Computed values

Task: estimate the LAK ΔSCF on r2SCAN geometries result for an O atom (of a hydroxyl; neighbours Ga at 1.90 Å (which has 4 O), Ga at 2.01 Å (5 O); H at 1.001 Å; 1.0 Å from the defect) at interstitial H (charge -1; as a hydroxyl; nearest metals Ga at 2.3 Å, Ga at 2.4 Å, Ga at 2.6 Å, Zn at 2.7 Å and Ga at 3.1 Å) in amorphous GaZnO_x (Ga/Zn = 5/1) (remark: a learned potential made the glass; metals trap two of the electrons; without the cell's charged background, about 0.2 eV higher per unit of positive charge).
Answer: core-level O 1s binding-energy shift (relative to its element's mean in the defect-free film) 0.75 eV

Task: estimate the PBEsol ΔSCF on r2SCAN+rVV10 geometries result for an O atom (in C3H9O4Si; bonded to O and C) of the adsorbed product of the step O-SiHMe(OEt)* + O3 → O-SiH(OEt)(OOOMe)* (earlier: SiHMe(OEt)2 binds at O-H and loses OEt as EtOH) on hydroxylated α-cristobalite SiO₂(101) (single silanols, 4.9 OH/nm²) (0.61 nm⁻² coverage) (remark: not checked against measurements; the product may have lower forms; less sure, as electrons probably drifted into a level that the hole pulls down).
Answer: core-level O 1s binding-energy shift (relative to O bonded to O in gaseous O3) -2.11 eV

Task: estimate the HSE06 ΔSCF on r2SCAN+rVV10 geometries result for an O atom (bonded to 2 O) of intact adsorbed O3 on bare monoclinic HfO2(001) (coverage 0.95 per nm²) (remark: not checked against measurements; the surface is metastable, as it has a lower form; at best metastable, as a reacted form is lower; a bond of the surface opens; less sure, as electrons probably drifted into a level that the hole pulls down).
Answer: core-level O 1s binding-energy shift (relative to O bonded to 2 O in gaseous O3) -6.71 eV

Task: estimate the r2SCAN ΔSCF result for an O atom (neighbours Ga at 1.78 Å (which has 4 O), In at 2.12 Å (5 O), In at 2.12 Å (6 O); 2.34 Å from the defect) at interstitial H (charge -1; as H on metal; nearest metals Ga at 1.6 Å, In at 2.3 Å, Zn at 2.7 Å, In at 2.8 Å and In at 3.3 Å) in amorphous multicomponent oxide with In, Ga and Zn cations in a mole ratio of 3:2:1 (remark: not checked against measurements; a learned potential made the glass; usually not the lowest form at this charge; without the cell's charged background, about 0.2 eV higher per unit of positive charge).
Answer: core-level O 1s binding-energy shift (relative to its element's mean in the defect-free film) 0.08 eV

Task: estimate the PBEsol ΔSCF on r2SCAN geometries result for Y-site Zr next to Y-site Hf (Zr_Y–Hf_Y) in cubic O₃Y₂ [#206] (charge 0, on the Y site with 6 O at 2.25 to 2.33 Å, atom: O with 1 Hf at 2.02 Å and 2 Y at 2.24 to 2.31 Å, 2.0 Å from the defect) (remark: such values missed their lab check).
Answer: core-level O 1s binding-energy shift (relative to the perfect crystal) -0.18 eV

Task: estimate the LAK ΔSCF on r2SCAN geometries result for an O atom (neighbours Zn at 1.93 Å (which has 4 O), Zn at 1.94 Å (4 O), Zn at 1.96 Å (4 O), Zn at 2.05 Å (5 O); 2.56 Å from the defect) at an O vacancy (charge 0; the missing O was bonded to 1 Ga and 3 Zn; nearest metals Ga at 1.4 Å, Zn at 1.6 Å, Zn at 2.2 Å, Zn at 2.3 Å and Zn at 3.2 Å) in amorphous GaZnO_x (Ga/Zn = 1/2) (remark: not checked against measurements; a learned potential made the glass).
Answer: core-level O 1s binding-energy shift (relative to its element's mean in the defect-free film) -0.36 eV

Task: estimate the LAK ΔSCF on r2SCAN geometries result for an O atom (neighbours In at 2.11 Å (which has 4 O), In at 2.16 Å (5 O), In at 2.30 Å (5 O), In at 2.42 Å (6 O)) in amorphous multicomponent oxide with In, Ga and Zn cations in a mole ratio of 10:1:1 (pristine, quenched model 6) (remark: not checked against measurements; a learned potential made the glass).
Answer: core-level O 1s binding-energy shift (relative to its element's mean in the defect-free film) 0.43 eV

Task: estimate the HSE06 ΔSCF on r2SCAN geometries result for an O atom (neighbours Zn at 1.92 Å (which has 4 O), Zn at 1.96 Å (4 O), Zn at 2.01 Å (4 O), Ga at 2.10 Å (3 O); 3.09 Å from the defect) at an O vacancy holding one H (charge -1; as H on metal; the missing O was bonded to 2 In and 1 Ga; nearest metals Ga at 1.6 Å, In at 1.7 Å, In at 2.4 Å, Zn at 3.3 Å and Zn at 3.7 Å) in amorphous multicomponent oxide with In, Ga and Zn cations in a mole ratio of 5:1:6 (remark: not checked against measurements; a learned potential made the glass; it may ionize in a larger cell; metals trap two of the electrons, and in HSE06 such forms are almost never as stable as charge +1; without the cell's charged background, about 0.2 eV higher per unit of positive charge).
Answer: core-level O 1s binding-energy shift (relative to its element's mean in the defect-free film) 0.11 eV

Task: estimate the LAK ΔSCF on r2SCAN geometries result for an O atom (neighbours Zn at 1.93 Å (which has 4 O), Zn at 2.02 Å (4 O), In at 2.18 Å (6 O), In at 2.29 Å (4 O); 3.2 Å from the defect) at an O vacancy holding one H (charge -1; as H on metal; the missing O was bonded to 2 In and 2 Zn; nearest metals Zn at 1.9 Å, In at 2.1 Å, In at 2.3 Å, Zn at 2.7 Å and Zn at 3.2 Å) in amorphous InZnO_x (In/Zn = 1/2) (remark: not checked against measurements; a learned potential made the glass; it may ionize in a larger cell; metals trap two of the electrons, and in HSE06 such forms are almost never as stable as charge +1; without the cell's charged background, about 0.2 eV higher per unit of positive charge).
Answer: core-level O 1s binding-energy shift (relative to its element's mean in the defect-free film) -0.57 eV

Q: What does r2SCAN ΔSCF give for P on Si's site next to a vacancy of O in ZrSiO4 [I41/amd] (charge -3, atom: O with 1 P at 1.68 Å and 2 Zr at 2.16 to 2.36 Å, 1.5 Å from the defect) (remark: such values missed their lab check)?
A: The core-level O 1s binding-energy shift (relative to the perfect crystal) is -1.20 eV, the initial-state part of the O 1s shift (relative to the perfect crystal) is -0.60 eV and the final-state (screening) part of the O 1s shift (relative to the perfect crystal) is -0.60 eV.

Q: What does LAK ΔSCF on r2SCAN geometries give for an O atom (neighbours Zn at 2.03 Å (which has 4 O), In at 2.11 Å (6 O), Ga at 2.15 Å (5 O), In at 2.31 Å (4 O), Zn at 2.45 Å (5 O); 3.26 Å from the defect) at an O vacancy holding one H (charge -1; as H on metal; the missing O was bonded to 1 In, 1 Ga and 2 Zn; nearest metals In at 2.0 Å, Zn at 2.0 Å, Zn at 2.1 Å, Ga at 2.2 Å and Zn at 3.4 Å) in amorphous multicomponent oxide with In, Ga and Zn cations in a mole ratio of 1:1:2 (remark: not checked against measurements; a learned potential made the glass; metals trap two of the electrons, and in HSE06 such forms are almost never as stable as charge +1; without the cell's charged background, about 0.2 eV higher per unit of positive charge)?
A: The core-level O 1s binding-energy shift (relative to its element's mean in the defect-free film) is -0.92 eV.

Q: What does r2SCAN ΔSCF on HSE06 geometries give for an O atom (bonded to 1 N at 1.39 Å and 2 Ga at 1.92 to 2.02 Å; bonded to the added N; 1.9 Å into the amorphous In3GaZn2O8 from the interface) at an O vacancy with added NH (charge +6; 0.6 Å into the amorphous In3GaZn2O8 from the interface) in a stack of amorphous In₃GaZn₂O₈ capped with amorphous Al₂O₃ (remark: atoms' shifts narrowly missed their lab check; one small model of the interface; includes a wider rearrangement of the stack; an unsure alignment; atoms move off their sites; the passivant doesn't stay bonded at the defect)?
A: The core-level O 1s binding-energy shift (relative to the same atom without the defect) is 3.97 eV.